Computed values

ZrTa3O6 (R-3, rhombohedral) was studied in DFT (r2SCAN), where its εs equals 13.
HfZr4S10 (C2/m, monoclinic) was studied in GW (G₀W₀@r²SCAN), where its theoretical band gap Eg equals 1.9 eV.
Within B3LYP, CdIn2SiO6 (R3) (+2.25% biaxial strain in the (0001) plane) is found to have a theoretical min. direct gap of 3.362 eV.
Within rev-vdW-DF2, InGeBiS (P3m1, trigonal) (remark: doubtful: the gap is so narrow that the bands may be inverted) is found to have a CBM effective mass of 0.19 m₀.
Within DD-RSH-CAM, InAl3As4 (P-43m, cubic) is found to have a theoretical band gap Eg of 2.1 eV.
CdY2Ag (P4/mmm, tetragonal) (on the lattice of MgY2Ag) was studied in LDA+SOC, where its mean density of states in a window of roughly ±0.2 eV centred on EF equals 1.036 states/eV per atom and its Fermi velocity averaged over the Fermi surface equals 2.725 10⁵ m/s.
When unstrained ZnSiP2 (chalcopyrite, I-42d) is measured, the smallest direct gap is 2.98 eV (A transition, pseudodirect material). chalcopyrite ZnSiP2 (+0.5% biaxial strain in the (001) plane) was studied in DFT (PBEsol), where its theoretical min. direct gap equals 1.103 eV.
Within vdW-DF-cx, IrPd2NiGe2 (P-4m2, tetragonal) is found to have a volume per atom of 15 Å3/atom.
Zn2ZrTiN4 (P2/m, monoclinic) was studied in hybrid DFT (HSE06), where its E_f equals -0.9 eV/atom.
Within PET-OMat-S (machine-learned potential), Mg3Y3PtSi2 (P-62m, hexagonal) is found to have a volume per atom of 21 Å3/atom.
Ni3Ge (P63/mmc, hexagonal) (on the lattice of Ni3Sn) was studied in WC, where its theoretical band gap Eg equals 0.0 eV.
Within DFT (r2SCAN), Co2PtNi (I4/mmm, tetragonal) is found to have a magnetic moment of 1.3 μ_B/atom.